[hybrid DFT (HSE06)] HfZrO4 (Pc), La on Hf's site next to La on Zr's site, polar orthorhombic phase, Hf and Zr in alternate (001) planes, charge -1, spin 1/2, about C1 symmetry, nucleus: O with 1 Hf at 1.99 Å, 1 Zr at 2.15 Å, 1 O at 2.26 Å and 1 La at 2.57 Å, 2.26 Å from the atom with the most spin (remark: this charge is never the stable one; the defect's images may have set the spin's place): ¹⁷O isotropic hyperfine coupling constant = -47.6 MHz, anisotropic ¹⁷O hyperfine coupling constant b (A∥ = a + 2b) = -65.2 MHz, ¹⁷O NQCC = -6.83 MHz, electric field gradient asymmetry parameter = 0.48, Voronoi atomic spin population ρ = 0.405 electrons, l = 0 projected spin population in the atom's PAW sphere = 0.009 electrons
[DD-PBE0 on HSE06 geometries] m-ZrO2, osmium replacing zirconium, charge +3, spin 1/2, about C1 symmetry, nucleus: O with 1 Os at 1.94 Å and 3 Zr at 2.28 to 2.49 Å, 1.94 Å from the atom with the most spin: ¹⁷O isotropic hyperfine coupling constant = -5.58 MHz, anisotropic ¹⁷O hyperfine coupling constant b (A∥ = a + 2b) = -16.0 MHz, ¹⁷O NQCC = -6.68 MHz, Voronoi atomic spin population ρ = 0.083 electrons
[DD-PBE0 on HSE06 geometries] monoclinic HfO2, fluorine replacing oxygen complexed with magnesium replacing hafnium, charge 0, spin 1/2, on the O site with 3 Hf at a mean 2.08 Å, about C1 symmetry, nucleus: O with 1 Mg at 2.17 Å and 2 Hf at 2.17 to 2.23 Å, with the most spin (remark: this charge is never the stable one): ¹⁷O isotropic hyperfine coupling constant = -42.1 MHz, anisotropic ¹⁷O hyperfine coupling constant b (A∥ = a + 2b) = -125 MHz, ¹⁷O NQCC = -14.8 MHz, Voronoi atomic spin population ρ = 0.847 electrons
[hybrid DFT (HSE06)] corundum (Al2O3), calcium replacing aluminum complexed with a vacancy on the oxygen sublattice, charge 0, spin 1/2, about C1 symmetry, nucleus: O with 4 Al at 1.85 to 1.98 Å, 1.96 Å from the atom with the most spin: ¹⁷O isotropic hyperfine coupling constant = -48.4 MHz, anisotropic ¹⁷O hyperfine coupling constant b (A∥ = a + 2b) = -6.99 MHz, ¹⁷O NQCC = 2.63 MHz, electric field gradient asymmetry parameter = 0.50, Voronoi atomic spin population ρ = 0.048 electrons, l = 0 projected spin population in the atom's PAW sphere = 0.005 electrons